DFT results

Crystal, Symmetry, Case, Method, Electron effective mass m* [mₑ]
GaInSeS, P3m1, external pressure of 4 GPa, r2SCAN+D4, 0.38
rutile ZnF2, P42/mnm, +1.6% uniaxial strain along [100], LDA (VWN), 0.42
ordered ZnS₀.₅Se₀.₅, P3m1, under biaxial strain of -3% in the (0001) plane, GGA-PBEsol, 0.14
Cd₂MgSe₂Te, P3m1, -, GGA-PBE, 0.09